Compound  Symmetry  Theory  Remark  Excess enthalpy over a mechanical mixture of P6/mmm YRu3Si2 and P6/mmm LaRu3Si2 [meV per atom]
LaYRu6Si4  P6/mmm  RPBE  doubtful: it includes the strain energy of another functional's geometry  5.307